antipolar o-HfO$_2$ (Pbca) containing 6.25% Al and 6.25% Gd on a cation basis plus compensating V_O on 3.12% of the O sublattice, 0 GPa, Hf$_{28}$Al$_2$Gd$_2$O$_{62}$ quasirandom supercell, single configuration by HSE06 on r2SCAN+rVV10 geometries (remark: not checked against measurements; the polar phase is strongly distorted) -> ΔE vs. Pca2_1 -3.6 meV per formula unit
centrosymmetric orthorhombic (Pbcn) Hf$_{0.5}$Zr$_{0.5}$O$_2$ with Mg dopants on 3.12% and Ta dopants on 6.25% of the metal sites, 0 GPa, Zr$_{15}$Hf$_{14}$Ta$_2$MgO$_{64}$ quasirandom supercell, single configuration by r2SCAN+rVV10 (remark: not checked against measurements) -> ΔE vs. Pca2_1 70.4 meV per formula unit
P21/c HfO$_2$ with 12.5% of the cations replaced by Y and 6.25% by W, 0 GPa, Hf$_{26}$Y$_4$W$_2$O$_{64}$ quasirandom supercell, single configuration by DFT-PBEsol (remark: not checked against measurements) -> ΔE vs. Pca2_1 -52.7 meV per formula unit
Sc,V co-doped antipolar orthorhombic Pbca ZrO$_2$ with 6.25% Sc and 6.25% V on the cation sites, 0 GPa, Zr$_{28}$Sc$_2$V$_2$O$_{64}$ quasirandom supercell, single configuration by DFT-PBEsol (remark: not checked against measurements) -> ΔE vs. Pca2_1 3.3 meV per formula unit
antipolar orthorhombic (Pbca) HfO2 with Sc on 3.12% of the cation sites and H on 1.56% of the anion sites, stress-free, one quasi-random Hf31ScO63H cell by r2SCAN+rVV10 (remark: not checked against measurements) -> ΔE vs. Pca2_1 -18.2 meV per formula unit
cation-anion co-doped Hf$_{0.5}$Zr$_{0.5}$O$_2$ (Y on 3.12% of metal sites, H on 1.56% of anion sites) in the antipolar orthorhombic Pbca phase, 0 GPa, Zr$_{16}$Hf$_{15}$YO$_{63}$H quasirandom supercell, single configuration by DFT-r2SCAN (remark: not checked against measurements) -> ΔE vs. Pca2_1 -10.0 meV per formula unit
antipolar orthorhombic Pbca Hf$_{0.25}$Zr$_{0.75}$O$_2$ with a barium cation fraction of 6.25% and a compensating oxygen-vacancy concentration of 3.12% of O sites, 0 GPa, Zr$_{23}$Hf$_7$Ba$_2$O$_{62}$ quasirandom supercell, single configuration by DFT (LDA) (remark: not checked against measurements) -> ΔE vs. Pca2_1 -21.9 meV per formula unit
antipolar orthorhombic (Pbca) ZrO2 with Tb on 12.5% of the cation sites and compensating vacancies on 3.12% of the O sites, stress-free, one quasi-random Zr28Tb4O62 cell by HSE06 on r2SCAN+rVV10 geometries (remark: not checked against measurements; a more distorted form of the stress-free polar phase is lower) -> ΔE vs. Pca2_1 -11.3 meV per formula unit